Simulation summary

## hydroxylated monoclinic HfO2(-111), with 2.3 terminal OH and 2.3 bridging OH per nm², O atom (bonded to C; O-C 1.14 Å; one of 2 alike) of intact adsorbed Cr(CO)6, coverage 0.76 per nm²
r2SCAN on r2SCAN+rVV10 geometries results
remark: a bond of the surface opens
Bader effective charge of oxygen in the ground state: -1.14 e

## bare, unpassivated (-111) surface of the monoclinic polymorph of ZrO2, surface O atom (bonded to 2 Zr, and to Si of the adsorbate; 0.1 Å above the adsorbate-free surface's top heavy atom) beside reacted SiBr4 (split into Br3Si (on O and Zr) and Br (on Zr)), adsorbed at a surface density of 0.75 × 10¹⁴ per cm²
r2SCAN on r2SCAN+rVV10 geometries results
remark: other products may be lower
Bader effective charge of oxygen in the ground state: -1.52 e
Bader atomic charge q(O) in the core-hole final state, hole charge counted: -0.90 e

## hydroxylated alpha-phase Al2O3 (0001) with 15.3 × 10¹⁴ bridging OH groups per cm², O atom (in C4H10AlO3; bonded to H, O and Al; donating an H bond to O) of the adsorbed product of the step O-AlEt2* + O3 → O-AlEt(CH2CH2-OOOH)* (earlier: AlEt3 monomer binds at O-H and loses Et as C2H6), adsorbed at a surface density of 0.73 × 10¹⁴ per cm²
r2SCAN on r2SCAN+rVV10 geometries results
remark: the product may have lower forms; less sure, as electrons probably drifted into a level that the hole pulls down
Bader atomic charge q(O) in the core-hole final state, hole charge counted: -0.49 e
change in adsorbate Bader electron population from the ground state to the core-hole state (overestimates electron transfer): 0.18

## dried amorphous SiO2 surface with strained, exposed Si and a free OH density of 1.4 nm⁻², surface O atom (bonded to 2 Si, and to Al of the adsorbate; 3.0 Å below the adsorbate-free surface's top heavy atom) beside the adsorbed product of the step O-H* + AlMe3 → O-AlMe2* + CH4, adsorbed at a surface density of 0.69 × 10¹⁴ per cm²
r2SCAN on r2SCAN+rVV10 geometries results
remark: one small patch, and a learned potential made the glass; the surface is metastable, as it has a lower form; the product may have lower forms
Bader effective charge of oxygen in the ground state: -1.66 e
Bader atomic charge q(O) in the core-hole final state, hole charge counted: -0.96 e